DFT results

1. amorphous InGaZnO4 (cooled at 3 K/ps), Ga atom (bonded to 4 O; 3.18 Å from the defect) at an O vacancy holding one H (charge -1; as H on metal; the missing O was bonded to 2 Ga and 2 Zn; nearest metals Zn at 1.3 Å, Zn at 1.6 Å, Ga at 2.3 Å, In at 2.8 Å and Ga at 3.2 Å): DFT-r2SCAN (remark: not checked against measurements; a learned potential made the glass; it may ionize in a larger cell; metals trap two of the electrons, and in HSE06 such forms are almost never as stable as charge +1; without the cell's charged background, about 0.2 eV higher per unit of positive charge; with the core hole its sign may differ) initial-state Ga 1s binding-energy shift (relative to its element's mean in the defect-free film) -0.23 eV, initial-state Ga 1s binding-energy shift (relative to the same atom without the defect) -0.27 eV
2. amorphous In-Ga-Zn oxide (In:Ga:Zn = 1:2:1), Ga atom (bonded to 4 O; 3.05 Å from the defect) at interstitial H (charge -1; as a hydroxyl; nearest metals Ga at 2.4 Å, In at 2.5 Å, Ga at 3.0 Å, In at 3.3 Å and Ga at 3.3 Å): DFT-r2SCAN (remark: not checked against measurements; a learned potential made the glass; metals trap two of the electrons, and in HSE06 such forms are almost never as stable as charge +1; includes a lasting rearrangement of the glass; without the cell's charged background, about 0.2 eV higher per unit of positive charge; with the core hole its sign may differ) initial-state Ga 1s binding-energy shift (relative to its element's mean in the defect-free film) 0.17 eV, initial-state Ga 1s binding-energy shift (relative to the same atom without the defect) -0.08 eV
3. amorphous ternary oxide containing gallium and zinc in a mole ratio of 1 to 1, Ga atom (bonded to 4 O; 2.70 Å from the defect) at an O vacancy (charge +2; the missing O was bonded to 2 Ga and 1 Zn; nearest metals Zn at 2.7 Å, Ga at 2.7 Å, Ga at 3.1 Å, Zn at 3.7 Å and Ga at 3.8 Å): DFT-r2SCAN (remark: not checked against measurements; a learned potential made the glass; without the cell's charged background, about 0.2 eV higher per unit of positive charge; with the core hole its sign may differ) initial-state Ga 1s binding-energy shift (relative to its element's mean in the defect-free film) 0.68 eV, initial-state Ga 1s binding-energy shift (relative to the same atom without the defect) 0.37 eV
4. non-crystalline Ga<sub>2</sub>O<sub>3</sub>, Ga atom (bonded to 5 O; 3.99 Å from the defect) at an O vacancy holding one H (charge -1; as H on metal; the missing O was bonded to 3 Ga; nearest metals Ga at 1.6 Å, Ga at 1.6 Å, Ga at 2.1 Å, Ga at 3.3 Å and Ga at 3.4 Å): DFT-r2SCAN (remark: not checked against measurements; a learned potential made the glass; metals trap two of the electrons, and in HSE06 such forms are almost never as stable as charge +1; without the cell's charged background, about 0.2 eV higher per unit of positive charge; with the core hole its sign may differ) initial-state Ga 1s binding-energy shift (relative to its element's mean in the defect-free film) 0.02 eV, initial-state Ga 1s binding-energy shift (relative to the same atom without the defect) -0.09 eV